## monoclinic hafnia (#14), Y atom occupying a Hf lattice site (Y_Hf), charge 0, spin 1/2, about C1 symmetry, nucleus: Hf with 7 O at 2.04 to 2.22 Å, 2.14 Å from the atom with the most spin, mean of 2 alike
PBEsol on HSE06 geometries results
remark: a lower, rearranged state exists
spin density integrated over the atom's Voronoi cell: -0.010 electrons

## 4H-SiC (P63mc), vacancy of C, 4H polytype, charge +1, spin 1/2, on the quasi-cubic site of C, about Cs symmetry, nucleus: Si with 4 C at 1.88 to 1.90 Å, 3.03 Å from the atom with the most spin, mean of 2 alike
DD-PBE0 on HSE06 geometries results
spin density integrated over the atom's Voronoi cell: 0.011 electrons

## diamond cubic silicon (#227), W on a lattice site (W_Si), charge 0, spin 1, about Td symmetry, nucleus: W with 4 Si at 2.44 to 2.45 Å, part of the defect and with the most spin
HSE results
spin density integrated over the atom's Voronoi cell: 1.645 electrons
PAW-sphere s spin population of the atom: 0.129 electrons
site-projected net spin of p character (PAW sphere): -0.002 electrons
d contribution to the site's PAW-sphere spin magnetisation: 1.270 electrons
f-projected spin magnetization within the atom's PAW sphere: -0.001 electrons

## β-silicon nitride, Mn atom occupying a Si lattice site (Mn_Si), charge +1, spin 1, about Cs symmetry, nucleus: Si with 4 N at 1.72 to 1.76 Å, 3.09 Å from the atom with the most spin, mean of 2 alike
PBEsol on HSE06 geometries results
spin density integrated over the atom's Voronoi cell: 0.011 electrons

## diamond-cubic Ge (Fd-3m), vacancy of Ge, at the measured lattice, charge -3, spin 1/2, about C1 symmetry, nucleus: Ge with 4 Ge at 2.45 to 2.48 Å, 7.53 Å from the atom with the most spin
HSE results
remark: probably depends on the cell's size; sensitive to the k-mesh
spin density integrated over the atom's Voronoi cell: 0.032 electrons
PAW-sphere s spin population of the atom: 0.003 electrons
site-projected net spin of p character (PAW sphere): 0.017 electrons
d contribution to the site's PAW-sphere spin magnetisation: 0.001 electrons

## low quartz (silica), Cu atom occupying a Si lattice site (Cu_Si), charge 0, spin 3/2, about C2 symmetry, nucleus: Si with 4 O at 1.61 Å, 5.84 Å from the atom with the most spin, mean of 2 alike
DD-PBE0 on HSE06 geometries results
spin density integrated over the atom's Voronoi cell: 0.001 electrons

## rutile tin dioxide (#136), Sn vacancy (V_Sn), charge -2, spin 1, about Ci symmetry, nucleus: Sn with 6 O at 2.06 to 2.08 Å, 3.57 Å from the atom with the most spin, mean of 2 alike
DD-PBE0 on HSE06 geometries results
remark: this charge is never the stable one
spin density integrated over the atom's Voronoi cell: -0.001 electrons

## wurtzite AlN (P63mc), Cl on N's site, charge -1, spin 1/2, about Cs symmetry, nucleus: Al with 4 N at 1.87 to 1.90 Å, 5.22 Å from the atom with the most spin, mean of 2 alike
PBEsol on HSE06 geometries results
spin density integrated over the atom's Voronoi cell: 0.003 electrons